First-principles data

Formula & Space group & Functional & Remark & Energy of mixing from K3AuGe4 and K3AuSi4 in the Pmmn structure [meV/atom] \\
\hline
K3AuSi3Ge & Pmn21 & WC & doubtful: it includes the strain energy of another functional's geometry & 4.032 \\